First-principles data

We ran r²SCAN+U on monoclinic AgCuO2 (C2) and found that its mean Bader basin volume (Ag) is 16.5 Å³, its mean Bader basin volume (Cu) is 10.8 Å³ and its mean Bader basin volume (O) is 11.4 Å³.

We ran DFT (r2SCAN) on hexagonal Ti6BAs2 (P-62m) and found that its mean Bader basin volume (Ti) is 11.7 Å³, its mean Bader basin volume (B) is 16.1 Å³ and its mean Bader basin volume (As) is 23.2 Å³.

When orthorhombic CsLaTiS4 (P2_12_12_1) is calculated with r²SCAN+rVV10, the mean Bader basin volume (Cs) is 39.1 Å³, the mean Bader basin volume (La) is 21.3 Å³, the mean Bader basin volume (Ti) is 9.9 Å³ and the mean Bader basin volume (S) is 33.8 Å³.

We ran DFT (r2SCAN) on monoclinic Y4BiSeS2 (P2/m) and found that its mean Bader basin volume (Y) is 16.2 Å³, its mean Bader basin volume (Bi) is 40.2 Å³, its mean Bader basin volume (Se) is 32.8 Å³ and its mean Bader basin volume (S) is 28.4 Å³.

When rhombohedral Li6Pt2Cu (R-3m) is calculated with DFT (r2SCAN), the mean Bader basin volume (Li) is 3.4 Å³, the mean Bader basin volume (Pt) is 36.7 Å³ and the mean Bader basin volume (Cu) is 25.5 Å³.

When monoclinic MnCo3P4 (Pm) is calculated with DFT (r2SCAN), the mean Bader basin volume (Mn) is 9.0 Å³, the mean Bader basin volume (Co) is 9.5 Å³ and the mean Bader basin volume (P) is 13.3 Å³.

When Fe2Pd8Ag (C2/m) is calculated with DFT (r2SCAN), the mean Bader basin volume (Fe) is 10.5 Å³, the mean Bader basin volume (Pd) is 15.8 Å³ and the mean Bader basin volume (Ag) is 15.3 Å³.

When monoclinic Na2In3Ge (Cm) is calculated with DFT (r2SCAN), the mean Bader basin volume (Na) is 10.6 Å³, the mean Bader basin volume (In) is 33.4 Å³ and the mean Bader basin volume (Ge) is 33.8 Å³.